Computed values

Task: estimate the HSE06 on r2SCAN geometries result for an In atom (neighbours O at 2.16, 2.16, 2.20, 2.22, 2.23 and 2.31 Å; nearest metal Zn at 3.05 Å; 5.56 Å from the defect) at an O vacancy (charge +1; the missing O was bonded to 4 Zn; nearest metals Zn at 2.0 Å, Zn at 2.1 Å, Zn at 2.2 Å, Zn at 3.2 Å and Zn at 3.3 Å) in amorphous In-Ga-Zn oxide (In:Ga:Zn = 1:1:4) (remark: a learned potential made the glass; this form is never the stable one in HSE06).
Answer: s-orbital spin population in the atom's PAW sphere 0.003 electrons, p spin population ρ$_{p}$ inside the atom's PAW sphere 0.001 electrons and atomic d spin population ρ$_{d}$ within the PAW radius 0.001 electrons

Q: What does rev-vdW-DF2 give for Ti(CH$_{2}$) adsorbed on the Si-terminated TiSi(210) surface (b < c < a) (remark: this method missed its lab check)?
A: The formation energy relative to Ti(s), CH$_{4}$(g) and H$_{2}$(g) is 1.40 eV.